Calculated properties

- NiAl (nickel monoaluminide) (Pm-3m), step running along the [1-10] direction on the (110) facet, stepped (5 5 -1) surface, 14.3 Å terraces separated by unreconstructed monolayer-high steps, edge termination favored by PBEsol at the middle of the chemical potential range, least coordinated site Al with 7 neighbors, 0.5 Al atoms per period above the bulk-plus-terrace count, evaluated for the Al atom having 13 neighbors in a 2.98 Å radius: DFT-PBEsol displacement u⊥ from the bulk lattice site (normal to the vicinal plane, positive outwards) 0.09 Å, mean bond strain with respect to the bulk crystal 0.1 %
- Cu (copper) (Fm-3m), loosely packed step along the [11-2] direction on the (111) facet, unreconstructed monatomic step, vicinal (243) surface, terrace width 7.6 Å, Cu atom with coordination number 6 (cutoff 3.03 Å): DFT-PBEsol displacement u⊥ from the bulk lattice site (normal to the vicinal plane, positive outwards) -0.16 Å, mean bond strain with respect to the bulk crystal -2.8 %, centroid of the occupied d-projected DOS with respect to EF -2.34 eV